Calculated properties

- V5S8 (pentavanadium octasulfide) (space group #12), Mg incorporated on the vanadium sublattice (Mg_V) (site 1 of 3), 1 out of 10: DFT-r2SCAN density of states within about 0.4 eV of the Fermi level 0.335 states/eV per atom, spin polarisation near the Fermi level 96.68 %, net spin moment of the cell 15 μB, largest spin moment on one atom 1.921 μB
- β-indium monoselenide (space group #194), Rh incorporated on the Se sublattice (Rh_Se), 1 out of 16: DFT-r2SCAN (remark: doubtful: it includes the strain energy of another functional's geometry) substitution energy 3.34 eV
- Ag2SbTe2Se (space group Cm), neutral Se vacancy, 36-atom cell: DFT-PBEsol mean outward shift of the defect site's first shell of neighbours 1.132 Å, largest shift of a host atom 1.311 Å
- HfTiNi2 (space group P21/m): DFT-r2SCAN density of states within about 0.2 eV of the Fermi level 0.610 states/eV per atom
- ScS (scandium monosulfide) (space group #194): DFT (LDA) density of states within about 0.4 eV of the Fermi level 0.609 states/eV per atom
- Ca2LaFeO6 (space group #148), neutral O-site vacancy (V_O), 40 atoms per supercell: DD-RSH-CAM (remark: not the ground state; doubtful) calculated widest gap near the Fermi level 1.266 eV
- Zn2YIn3Ge2N8 (space group C2): DFT-HSE06 reflectance at 589 nm 20.73 %, refractive index at 589 nm 2.671, extinction coefficient at 589 nm 0.057, refractive index at 193 nm 2.619, extinction coefficient at 193 nm 1.282
- HfTaC2 (space group P4/nmm), (110) surface, 9.0 Å film: DFT-PBEsol density of states within about 0.2 eV of the Fermi level 0.211 states/eV per atom
- (110) TiAu3Zn2 surface (space group #123), 4.3 Å thick: DFT-HSE06 calculated band gap 0.00 eV
- Ca9In4N (space group #2), neutral interstitial Ca (Ca_i), 28-atom cell, chemical potentials of the pure elements: r2SCAN+SOC (remark: doubtful: it includes the strain energy of another functional's geometry) formation energy 1.02 eV
- Ta4SnC2As (space group P-6m2), neutral Ta interstitial, 32-atom cell, from the pure elements: DFT-r2SCAN formation energy 5.24 eV
- Ga2SeSTe (space group Cc): WC median energy of the optical transitions 4.642 eV
- (010) SrW2O6 surface (space group #12), 4.4 Å thick: DFT-PBEsol surface energy 1.08 J/m2
- dreyerite (BVO), Cr incorporated on the vanadium sublattice (Cr_V), 1 out of 6: AM05 net spin moment of the cell 1 μB, largest spin moment on one atom 0.787 μB
- ZrNbSi2As2 (space group #99), W incorporated on the Zr sublattice (W_Zr), 1 out of 4: DFT-HSE06 density of states within about 0.4 eV of the Fermi level 0.218 states/eV per atom
- (001) BaYBi surface (space group #139), 9.1 Å thick: DFT-r2SCAN mean distance to the nearest neighbour 3.441 Å, distance between the film's outermost nuclei 6.403 Å, shortest distance between two atoms 3.329 Å
- NbMoPd4 (space group #47): DFT-r2SCAN formation energy -0.27 eV/atom
- PtAg8 (space group #139): DFT-r2SCAN density of states within about 0.2 eV of the Fermi level 0.240 states/eV per atom
- Ge3SiC (space group Cm), Al substituting for Si (next to 1 C), 16.7% Al: DFT-r2SCAN lattice constant a 12.08 Å, lattice constant b 3.616 Å, lattice constant c 9.094 Å, mean distance from the doped site to its nearest neighbour 1.973 Å, change in volume per atom 0.290 %
- HfRuNiSi2 (space group I-4m2), neutral Ni-on-Hf antisite, 25-atom cell, from the pure elements: DFT-PBEsol formation energy 2.93 eV
- CaZnP (space group #12): DFT-HSE06 (remark: doubtful: it includes the strain energy of another functional's geometry) formation energy -0.82 eV/atom
- PdP2S6 (space group #5), two-dimensional crystal, N = 2 layers: r2SCAN+D3(BJ) (remark: doubtful) electron effective mass 0.65 m_e
- MgRuRhSi (space group #216), Ge incorporated on the Si sublattice (Ge_Si), 1 out of 8: HISS density of states within about 0.4 eV of the Fermi level 0.200 states/eV per atom
- kesterite Cu2ZnSnSe4 (space group I-4), B substituting for Sn, 1 in 4: SOGGA calculated gap between filled and empty levels 0.000 eV